DFT results

[vdW-DF-cx] W₂NbTa (space group Pmmm), (001) biaxial strain, ε = +3%: density of electronic states g(E) within roughly 0.2 eV on either side of the Fermi level = 0.675 states/eV per atom, Fermi-surface average of vF = 6.747 10⁵ m/s, total energy per atom referenced to zero strain = 27.68 meV/atom, average in-plane normal stress (+ tensile, − compressive) = 9.044 GPa
[PBEsol] Al₆As₅Sb (space group Pm): calculated Eg^dir = 0.866 eV
[SevenNet-0 (machine-learned potential)] Ti₆C₅O (space group C2/m): formation energy from the elements = -1.3 eV atom⁻¹
[PET-OMAD-S (machine-learned potential)] SnAg₂MgS₄ (space group I-42m) (remark: without LO-TO splitting): ω_max(Γ) = 337 cm-1
[PBEsol] Ba3SrFe2O9 (space group P-3m1): magnetic moment = 0.0 μ_B/atom
[optPBE-vdW] NbPd7 (space group Fm-3m), at 3 GPa: Poisson's ratio (Hill) = 0.332, polycrystalline longitudinal sound velocity = 5.074 km/s, transverse elastic wave velocity in the polycrystal = 2.544 km/s, θD^el = 341.7 K
[LDA] SnZrSe₂Te₂ (space group P2/m) (remark: without LO-TO splitting): ω_max(Γ) = 228 cm-1
[r2SCAN] Sr2Zr3O8 (space group C2/m), at 12 GPa: cell volume per atom = 14 Å^3/atom